Calculated properties

[r2SCAN meta-GGA] In₂Ga₂P₃As in Amm2, orthorhombic, neutral antisite P on the In sublattice (PIn), supercell of 32 atoms: mean outward NN displacement Δr around the defect = -0.106 Å, largest displacement of a host atom = 0.340 Å
[DFT (PBEsol)] manganese palladium oxide MnPdO₄ in P2₁/c, monoclinic, Pd-site Pt (PtPd), substituted fraction x = 1/6 (remark: doubtful: it relaxed to a cell whose proportions differ from the given one's by over 8%): calculated HOMO-LUMO gap = 0.019 eV
[HSE12s] rubidium barium bromide RbBaBr₃ in Pmmn, orthorhombic, (100) surface, 12.2 Å thick film: calculated smallest direct gap = 5.091 eV
[SG4] strontium magnesium platinum germanide SrMg₂PtGe in I4mm, tetragonal: mean density of states in a window of roughly ±0.2 eV centred on E_F = 0.459 states/eV per atom